| Crystal | Space group | System | Method | Remark | net magnetization [μ_B/atom] |
|---|---|---|---|---|---|
| CuCoLa2O6(11-20) | R-3 | 10.9 Å thick film | DFT (PBEsol) | doubtful: the cell isn't fully relaxed | 0.2 |
| MnCa2I6 | P-31m | isolated sheet, thickness 1 layer | SOGGA | - | 0.6 |
| manganese(II) carbonate(001) | P2/c | 11.6 Å thick film | vdW-DF-C09 | not the ground state | 1.0 |
| InPd2Np2 | P4/mbm | - | MGGAC | not the ground state | 1.5 |
| Co5FeMn6 | Immm | - | vdW-DF-C09 | - | 1.9 |
| CuPdHf | - | slab model of the (110) surface, thickness ≈ 7 Å, Mn substituted for the outermost Cu | DFT (PBEsol) | - | 0.8 |
| Ga5Co2Hf(100) | I4/mmm | 5.9 Å thick film | DFT (PBEsol) | - | 0.1 |
| Y2Mn3FeGe4 | C222 | - | DFT (r2SCAN) | - | 0.9 |
| Co2Ag2Cu | C2/m | (001) surface, 11.0 Å film | DFT (PBEsol) | - | 0.7 |
| titanium(III) chloride | C2/c | isolated sheet, thickness 1 layer | rVV10 | - | 0.2 |
| MnTi2Se3S3 | Cm | - | DFT (r2SCAN) | - | 0.3 |
| Zn2Fe | Cmcm | - | HISS | - | 0.9 |
| Al3Ni3Co2 | Amm2 | - | DFT-LDA | - | 0.1 |
| FrVTe2 | C2/c | (001) surface, 11.3 Å film | v2-sregTM | - | 0.5 |
| Pt2CoFe(010) | Cm | 8.0 Å thick film | vdW-DF-cx | - | 1.4 |
| CuNi6Al | P4/mmm | - | DFT (PBEsol) | - | 0.3 |